Calculated properties

Calculations on InAlNSb (P3m1) with r2SCAN meta-GGA yield a mean atomic volume of 21.6 Å³/atom.